First-principles data

According to r2SCAN meta-GGA, monoclinic Sb2SiO5 (space group No. 14) has a computed minimum vertical gap between the valence and conduction bands of 4.06 eV.